Computed values

| Formula | Case | Theory | Remark | Result |
|---|---|---|---|---|
| zircon-type HfSiO4 | complex of an O vacancy and a La substitutional on Hf, charge 0, spin 1/2, about Cs symmetry, nucleus: Si with 3 O at 1.61 to 1.62 Å, with the most spin | HSE | this charge is never the stable one; the isotropic part lacks core polarization | smallest-magnitude principal value of the ²⁹Si hyperfine tensor -499 MHz; intermediate-magnitude principal value of the ²⁹Si hyperfine tensor -500 MHz; ²⁹Si A-tensor eigenvalue of greatest magnitude -631 MHz |
| the aqueous cleavage of the Si-C bond of Si(OH)2-CH2 in the ring Si(OH)2CH2(SiH2CH2) (a cluster model of SiC or SiCO) by water | 3 further explicit waters, in pure water, direct path with no adduct | LC-ωPBE-D3(BJ)/SMD//B3LYP-D4 | this method missed its lab check; the change with temperature is unreliable | log10(k_Eyring/s⁻¹) per bond at 80 °C in pure water -8.3; log10(k_Eyring/s⁻¹) per bond at 160 °C in pure water -6.1 |
| polar Pca2₁ HfO2 with cation-site fractions of 3.12% Mg and 3.12% W | stress-free, one quasi-random Hf30MgWO64 cell, single domain, axis 1 the long one and 3 along the polarization as counted from fluorite | DFT-LDA | not checked against measurements | stiffness matrix element C11 411 GPa; stiffness matrix element C22 407 GPa; stiffness matrix element C33 393 GPa; stiffness matrix element C23 135 GPa; stiffness matrix element C13 127 GPa; stiffness matrix element C12 163 GPa |
| Pca2_1 Hf0.5Zr0.5O2 (101) slab in vacuum (8 cation layers) | polar axis c, Hf and Zr in alternate planes, with 3 HF taken up on each face per 37 Å² cell | r2SCAN+rVV10 | not checked against measurements; it may have no barrier to the lower form; only metastable | ECoN in cation layer 1 (numbered from the positive face of the polarization) 6.1; ECoN in cation layer 2 (numbered from the positive face of the polarization) 6.5; ECoN in cation layer 3 (numbered from the positive face of the polarization) 6.5; ECoN in cation layer 4 (numbered from the positive face of the polarization) 6.4; ECoN in cation layer 5 (numbered from the positive face of the polarization) 6.5; ECoN in cation layer 6 (numbered from the positive face of the polarization) 6.4 |